Calculations on an O atom (in ClMoO2; bonded to Mo, and to Zr of the surface; one of 2 alike) of the adsorbed product of the step O-H* + MoO2Cl2 → O-MoO2Cl* + HCl on hydroxylated monoclinic ZrO2 (-111) facet with 4.5 μ-OH groups per nm² (coverage 0.75 per nm²) with HSE06 ΔSCF on r²SCAN+rVV10 geometries (remark: not checked against measurements; the product may have lower forms) yield a core-level O 1s binding-energy shift (relative to O bonded to Mo in gaseous MoO2Cl2) of -2.90 eV.
Calculations on V_Si–F_O in alpha-quartz O2Si (charge +1, atom: O with 2 O at 1.42 to 1.49 Å, part of the defect) with HSE06 ΔSCF on r²SCAN geometries (remark: such values missed their lab check; an unsure alignment) yield a core-level O 1s binding-energy shift (relative to the perfect crystal) of 3.43 eV.
Calculations on an O atom (neighbours Ga at 1.81 Å (which has 4 O), Ga at 1.86 Å (5 O), Ga at 2.29 Å (4 O); 2.44 Å from the defect) at interstitial H (charge -1; as H on metal; nearest metals Zn at 1.7 Å, Ga at 1.7 Å, Zn at 3.1 Å, Ga at 3.2 Å and Zn at 3.2 Å) in amorphous Ga-Zn oxide (Ga:Zn = 5:1) with r²SCAN ΔSCF (remark: not checked against measurements; a learned potential made the glass; usually not the lowest form at this charge; includes a lasting rearrangement of the glass; without the cell's charged background, about 0.2 eV higher per unit of positive charge) yield a core-level O 1s binding-energy shift (relative to its element's mean in the defect-free film) of -0.55 eV.
Calculations on V_O–V_O in α-OSn (charge +2, atom: O with 4 Sn at 2.17 to 2.36 Å, 2.5 Å from the defect) with HSE06 ΔSCF on r²SCAN geometries (remark: such values missed their lab check) yield a core-level O 1s binding-energy shift (relative to the perfect crystal) of 0.46 eV.